Calculated properties

crystal & symmetry & case & method & remark & result \\
\hline
Ba4AsSe2F & P2/m & - & GLLB-SC & - & calculated VBM–CBM gap 2.1 eV \\
PtTiGeSi & Pmn2$_{1}$ & - & HSE06 & - & cell volume per atom 16 Å3/atom \\
Pb$_{2}$Sb$_{2}$O$_{4}$BrCl & Amm2 & -1.6% strain applied along the [001] axis & r²SCAN & - & longest center-to-vertex distance in the Cl coordination polyhedron 3.723 angstrom; average lateral strain 0.315 % \\
BaBiAs & P2$_{1}$/m & - & r²SCAN & - & formation energy -0.9 eV/atom \\
Pt3Ni2Au & P4/mmm & at 5 GPa & r²SCAN & doubtful; without LO-TO splitting & top zone-centre optical mode 253 cm^-1 \\
Zn$_{2}$LaAs$_{2}$ & P$\bar{3}$m1 & - & HSE06 & - & cell volume per atom 22 Å3/atom \\
Rh$_{6}$CuNiAl$_{4}$ & I4/mmm & (100) biaxial strain, ε = -2.25% & HSE06 & - & DOS within ~0.4 eV of E$_{F}$ 0.274 states/eV per atom; near-E$_{F}$ spin polarization -7.02 %; highest spin moment of any atom 1.360 μ_B; strain-induced change in total energy 17.38 meV atom⁻¹; avg. in-plane stress (+ = tension) -10.09 GPa \\
Mg$_{4}$Cu$_{4}$AsP$_{3}$ & I4mm & - & HSE06 & - & formation energy -0.5 eV/atom \\